Simulation summary

| Compound | System | Method | Remark | min. Ge-Ge bond distance [Å] | Longest Ge–Ge bond length [Å] | Distance from surface Ge to the bonded F atom of the adsorbate [Å] |
|---|---|---|---|---|---|---|
| bare Ge(100), with buckled dimers (p(2×2)) | surface Ge atom (bonded to 3 Ge, and to F of the adsorbate; 0.4 Å below the adsorbate-free surface's top heavy atom; one of 3 alike) beside reacted ClF3 (split into Cl (on Ge) and 3 × F (on Ge)), coverage 0.78 per nm² | r2SCAN+rVV10 | other products may be lower | 2.45 | 2.53 | 1.75 |